formula	space group	theory	calculated direct band gap [eV]
YLuAl2O6	P-3m1, #164	HSE06@PBE	5.800